a-SiO2 terminated by OH at an areal density of 4.1 nm⁻², band of the antisymmetric N-C stretch of CH3 bonded to N (mixed with the rock of CH3 bonded to N; one mode per cell) at the reacting site after the step O-H* + SiMe3(NMe2) → O-SiMe2(NMe2)* + CH4, simulation cell of 1.5 nm² / r²SCAN+rVV10 (remark: one small patch, and a learned potential made the glass; the product may have lower forms) / ⟨d⟩ of the stretching bonds 1.473 Å